Compound  System  Theory  Remark  Result
monoclinic HfO2(001) between Ti3AlC(001) electrodes  H on O's site (1.6 Å into the monoclinic HfO2(001) from the electrode's outer plane; nearest its centre are H at 0.0 Å, Ti at 1.8 Å and Hf at 2.0 Å) in a stack  PBEsol on r²SCAN geometries  atoms' shifts narrowly missed their lab check; one small model of the interface; the stack's own moments are left out  defect-induced chemical shift of the oxygen 1s binding energy (initial state, one atom, higher-valued of 2 environments at 3.7 Å from the defect centre) 0.02 eV; defect-induced initial-state C 1s CLS of a single atom at 3.7 Å from the centre of the defect 0.05 eV; defect-induced initial-state O 1s CLS of a single atom at 3.8 Å from the centre of the defect -0.02 eV; defect-induced initial-state Ti 2p CLS of a single atom at 3.8 Å from the centre of the defect -0.05 eV
amorphous InGa$_3$Zn$_2$O$_8$ capped with amorphous Al$_2$O$_3$  interstitial H (charge +1; 1.6 Å into the amorphous InGa3Zn2O8 from the interface; nearest its centre are H at 0.0 Å, O at 1.0 Å and O at 1.6 Å) in a stack  PBEsol on HSE06 geometries  atoms' shifts narrowly missed their lab check; one small model of the interface  defect-induced initial-state O 1s CLS of a single atom at 1.0 Å from the centre of the defect 1.08 eV; defect-induced initial-state O 1s CLS of a single atom at 1.6 Å from the centre of the defect 0.56 eV; defect-induced initial-state Al 2p CLS of a single atom at 2.2 Å from the centre of the defect 0.27 eV; defect-induced initial-state Ga 2p CLS of a single atom at 2.3 Å from the centre of the defect 0.40 eV; defect-induced initial-state Zn 2p CLS of a single atom at 2.4 Å from the centre of the defect 0.29 eV; defect-induced initial-state O 1s CLS of a single atom at 2.4 Å from the centre of the defect 0.16 eV
amorphous SiO$_2$ capped with amorphous ZrO$_2$  O vacancy (charge +1; spin moment 1 μB; 2.8 Å into the amorphous ZrO2 from the interface; nearest its centre are O at 1.6 Å, O at 1.6 Å and Zr at 1.6 Å) in a stack  PBEsol on HSE06 geometries  atoms' shifts narrowly missed their lab check; one small model of the interface; includes a wider rearrangement of the stack; atoms move off their sites  defect-induced initial-state O 1s binding-energy shift for one atom 1.6 Å from the defect center (lower-valued of 2 site types at that distance) -0.04 eV; defect-induced chemical shift of the oxygen 1s binding energy (initial state, one atom, higher-valued of 2 environments at 1.6 Å from the defect centre) 0.26 eV; defect-induced initial-state Zr 3d CLS of a single atom at 1.6 Å from the centre of the defect -0.06 eV; defect-induced initial-state Zr 3d CLS of a single atom at 2.3 Å from the centre of the defect -0.15 eV; defect-induced initial-state O 1s CLS of a single atom at 2.3 Å from the centre of the defect 0.47 eV; defect-induced initial-state O 1s CLS of a single atom at 2.5 Å from the centre of the defect 0.25 eV
Al2O3 on cation-terminated In0.5Ga0.5As(001)  Ga dangling bond (backed by two As and one O) with Si in place of the Ga (charge +2; 0.9 Å into the In0.5Ga0.5As from the interface; nearest its centre are Si at 0.0 Å, O at 1.6 Å and As at 2.3 Å) in a stack  PBEsol on HSE06 geometries  atoms' shifts narrowly missed their lab check; one small model of the interface; the alloy is an ordered stand-in; includes a wider rearrangement of the stack; the defect has rebonded away from its first site  defect-induced initial-state O 1s CLS of a single atom at 1.6 Å from the centre of the defect 1.00 eV; defect-induced initial-state As 3d CLS of a single atom at 2.3 Å from the centre of the defect 0.55 eV; defect-induced initial-state As 3d CLS of a single atom at 2.4 Å from the centre of the defect 0.90 eV; defect-induced initial-state Al 2p CLS of a single atom at 3.4 Å from the centre of the defect 0.64 eV; defect-induced initial-state Ga 2p CLS of a single atom at 3.5 Å from the centre of the defect 0.46 eV; defect-induced initial-state In 3d CLS of a single atom at 3.8 Å from the centre of the defect 0.56 eV
amorphous Al2O3 on amorphous InGaZnO4  O vacancy with added 2 H (charge +2; 1.7 Å into the amorphous InGaZnO4 from the interface; nearest its centre are H at 1.4 Å, O at 1.6 Å and Zn at 2.1 Å) in a stack  PBEsol on HSE06 geometries  atoms' shifts narrowly missed their lab check; one small model of the interface  defect-induced initial-state O 1s CLS of a single atom at 1.6 Å from the centre of the defect 0.54 eV; defect-induced initial-state Zn 2p CLS of a single atom at 2.1 Å from the centre of the defect 1.07 eV; defect-induced initial-state O 1s CLS of a single atom at 2.2 Å from the centre of the defect 0.47 eV; defect-induced initial-state Ga 2p binding-energy shift for one atom 2.4 Å from the defect center (lower-valued of 2 site types at that distance) 0.50 eV; defect-induced chemical shift of the gallium 2p binding energy (initial state, one atom, higher-valued of 2 environments at 2.4 Å from the defect centre) 0.88 eV; defect-induced initial-state Ga 2p CLS of a single atom at 3.0 Å from the centre of the defect 0.86 eV
amorphous In$_2$O$_3$ capped with amorphous HfO$_2$  O vacancy with added NH (charge +5; spin moment 1 μB; 1.3 Å into the amorphous In2O3 from the interface; nearest its centre are O at 0.9 Å, H at 1.4 Å and N at 1.4 Å) in a stack  PBEsol on HSE06 geometries  atoms' shifts narrowly missed their lab check; one small model of the interface; includes a wider rearrangement of the stack; atoms move off their sites; the passivant doesn't stay bonded at the defect  defect-induced initial-state O 1s CLS of a single atom at 3.2 Å from the centre of the defect 0.93 eV; defect-induced initial-state O 1s binding-energy shift for one atom 3.4 Å from the defect center (lower-valued of 2 site types at that distance) 0.74 eV; defect-induced chemical shift of the oxygen 1s binding energy (initial state, one atom, higher-valued of 2 environments at 3.4 Å from the defect centre) 1.25 eV; defect-induced initial-state Hf 4f CLS of a single atom at 3.4 Å from the centre of the defect 0.99 eV; defect-induced initial-state In 3d binding-energy shift for one atom 3.5 Å from the defect center (lower-valued of 2 site types at that distance) 0.95 eV; defect-induced chemical shift of the indium 3d binding energy (initial state, one atom, higher-valued of 2 environments at 3.5 Å from the defect centre) 1.26 eV
HfO$_2$/SiO$_2$ gate stack on Si$_{0.75}$Ge$_{0.25}$(001) biaxially strained to Si  Si dangling bond (backed by one Ge, one O and one Si) with added O (charge -1; 0.3 Å into the amorphous SiO2 from the Si0.75Ge0.25/SiO2 interface at the channel's upper face; nearest its centre are O at 0.8 Å, Si at 0.8 Å and O at 2.0 Å) in a stack  PBEsol on HSE06 geometries  atoms' shifts narrowly missed their lab check; one small model of the interface; the alloy is an ordered stand-in  defect-induced initial-state O 1s CLS of a single atom at 3.8 Å from the centre of the defect -0.32 eV; defect-induced initial-state Si 2p CLS of a single atom at 3.8 Å from the centre of the defect -0.85 eV; defect-induced initial-state O 1s CLS of a single atom at 4.0 Å from the centre of the defect -0.61 eV; defect-induced initial-state Si 2p CLS of a single atom at 4.0 Å from the centre of the defect -0.20 eV; defect-induced initial-state Ge 2p CLS of a single atom at 4.3 Å from the centre of the defect -0.10 eV; defect-induced initial-state Ge 2p CLS of a single atom at 4.4 Å from the centre of the defect -0.09 eV
nitrided SiO$_2$ on the 4H-SiC{0001} faces  interstitial H (charge +1; 1.4 Å into the amorphous SiO2 from the interface at the Si face (0001) of 4H-SiC; nearest its centre are H at 0.0 Å, O at 1.0 Å and Si at 2.4 Å) in a stack  PBEsol on HSE06 geometries  atoms' shifts narrowly missed their lab check; one small model of the interface  defect-induced initial-state O 1s CLS of a single atom at 3.3 Å from the centre of the defect 0.52 eV; defect-induced initial-state Si 2p CLS of a single atom at 3.4 Å from the centre of the defect 0.49 eV; defect-induced initial-state O 1s binding-energy shift for one atom 3.5 Å from the defect center (lower-valued of 2 site types at that distance) 0.44 eV; defect-induced chemical shift of the oxygen 1s binding energy (initial state, one atom, higher-valued of 2 environments at 3.5 Å from the defect centre) 0.94 eV